Simulation summary

CSi (F-43m), Al_Si at the ISF on the (111) plane, charge state -1; HSE06 on r²SCAN geometries (VASP) (remark: not checked against measurements; uncertain by about 0.01 eV from the potential step across the fault); segregation energy (on the site nearest the fault plane, negative if bound, from the side of the polar fault on which the guest's energy is lower) 0.038 eV; segregation energy (on the lowest site near the fault, negative if bound, from the side of the polar fault on which the guest's energy is lower) -0.035 eV
methylated amorphous SiO2 (a model of SiOCH), with 2.8 Si-CH3 and 1.4 OH per nm², reaction O-[C4H12NSi]* + Ru(EtCp)(NC4H4) → O-Ru(NC4H4)* + [C4H12NSi]EtCp (Ru(EtCp)(NC4H4) = (ethylcyclopentadienyl)(pyrrolyl)ruthenium) at a full inhibitor layer of bis(dimethylamino)dimethylsilane (bound by SiMe2(NMe2)2 + H* → SiC4H12N* + C2H7N; 0.7 per nm²), 1.45 nm² cell, gas at 10 Pa; transition-state theory on rev-vdW-DF2//r²SCAN+rVV10 (remark: not checked against measurements; a higher saddle may lie on the way; no saddle was found; one patch of a glass that a learned potential made; the products lie above the transition state; the slab may have a lower form; with estimated vibrations); log10 of the net rate per site in s⁻¹, ignoring competing reactions (150 °C) -38.6; log10 of the net rate per site in s⁻¹, ignoring competing reactions (250 °C) -30.3; log10 of the net rate per site in s⁻¹, ignoring competing reactions (350 °C) -24.7
bare Mo(110), reaction BuSH → C4H9S* + H* (by C-H scission; BuSH = butanethiol), 1.12 nm² cell; rev-vdW-DF2//r²SCAN+rVV10 (remark: r2SCAN+rVV10 missed its lab check on barriers); activation barrier (from the adsorbed state) 0.63 eV; transition-state energy (relative to the separated reactants) -1.22 eV
monoclinic (P21/c) HfO2 with Ti on 12.5% of the cation sites, clamped to the polar phase's (001) plane at +2% biaxial strain, in its own lowest orientation, one quasi-random Hf28Ti4O64 cell; r²SCAN (remark: not checked against measurements); shortest edge of the pseudocubic cell 5.089 Å; middle edge of the pseudocubic cell 5.090 Å; longest edge of the pseudocubic cell 5.343 Å
CeO2 (cerium oxide) (Fm-3m), CaF2 prototype, tensile axis ∥ [111], all other σ_ij = 0; r²SCAN; strain energy (at 1% tensile strain) 0.6 meV/atom; strain energy (at 2.5% tensile strain) 3.7 meV/atom; strain energy (at 5% tensile strain) 13.9 meV/atom; strain energy (at 7.5% tensile strain) 29.1 meV/atom; strain energy (at 10% tensile strain) 48.0 meV/atom; strain energy (at 12.5% tensile strain) 69.1 meV/atom
adsorbed Cr(CO)6 on the NH-terminated TiN(111) surface, with NH groups occupying all of the next N positions, molecular adsorption, coverage 1.08 nm⁻²; r²SCAN+rVV10 (remark: an idealized termination); deformation energy of the surface 0.00 eV; deformation energy of the adsorbate 0.01 eV; interaction energy of the deformed adsorbate and surface -0.42 eV; nonlocal dispersion term of the adsorption energy -0.35 eV
SiO2 on relaxed Si0.25Ge0.75(001), Ge atom (bonded to 2 Si at 2.38 to 2.40 Å and 2 Ge at 2.44 to 2.46 Å; 2.4 Å into the Si0.25Ge0.75 from the interface) in a stack; HSE06 (remark: one small model of the interface; the alloy is an ordered stand-in); intrinsic-atomic-orbital (IAO) charge of Ge (ground state) -0.14 e
amorphous Ga-Zn oxide (Ga:Zn = 1:2), O vacancy (charge +1; the missing O was bonded to 2 Ga and 1 Zn; nearest metals Ga at 1.7 Å, Ga at 1.7 Å, Zn at 2.2 Å, Zn at 2.7 Å and Zn at 3.6 Å); r²SCAN (remark: not checked against measurements; a learned potential made the glass; this form is never the stable one in HSE06); standard deviation of the whole ESR pattern from In, Ga and H hyperfine splittings 35.6 mT; standard deviation of the whole ESR pattern from In, Ga and H hyperfine splittings (without the nucleus that adds most) 14.0 mT; participation ratio of the spin (as a share of a cell of about 160 atoms) 0.070
(10-10)-oriented β-phase Si3N4, starting from a bare surface, with 9.1 adsorbed Cl per square nanometer, reaction HCl(g) → Cl(surface) + 1/2 H2(g), cell area 1.32 nm²; rev-vdW-DF2//r²SCAN+rVV10 (remark: not checked against measurements; a rebuilt layer, which a real surface needn't reach); mean reaction energy (from zero up to this coverage) -0.73 eV
bare Si(100) p(2×2) surface with tilted dimers, Br atom (in Br3Si; bonded to Si; one of 3 alike) of reacted SiBr4 (split into Br3Si (on Si) and Br (on Si)), θ = 0.85 nm⁻²; HSE06 ΔSCF on r²SCAN+rVV10 geometries (remark: its lab check passed, but had no case like this; other products may be lower); core-level Br 3d5/2 binding energy (from the vacuum level of the adsorbate-free surface, calibrated to one measured line) 74.86 eV
zinc-blende GaAs (F-43m), interstitial F, charge -1; HSE06; on-site force constant of F (in any direction) 3.3 eV/Å²
layered Ruddlesden-Popper perovskite Sr3Ti2O7, I4/mmm, fully optimized at zero pressure, axes referred to the Ruddlesden-Popper aristotype, a ≤ b; LDA (remark: the same calculation in r2SCAN+rVV10 missed its lab check); soft-mode frequency along a 98 cm-1; soft-mode frequency along b 98 cm-1; soft-mode frequency along c 200 cm-1; soft-mode share of the ionic permittivity along a 0.12; soft-mode share of the ionic permittivity along b 0.12; soft-mode share of the ionic permittivity along c 0.32